With r²SCAN, we obtain for ordered Hg2TiTe1.5S0.5 (#164) a V/N of 26.6 Å³/atom.